{"compound": "Ba₄Sr₂Sn₃Tc₃O₁₈", "space_group": "P4/mbm, No. 127", "method": "HSE06", "largest atomic moment [μB]": 1.64, "magnetisation [T]": 0.00, "lead of parallel spins over the best other order [meV per magnetic atom]": -330}